DFT results

When orthorhombic BCuSe₂ [No. 33] (evaluated at temperature T = 300 K) is calculated with r2SCAN meta-GGA, the lattice thermal conductivity within one 100 nm grain (a) is 2.9 W/(m K), the lattice thermal conductivity within one 100 nm grain (b) is 2.7 W/(m K) and the lattice thermal conductivity within one 100 nm grain (c) is 3.2 W/(m K).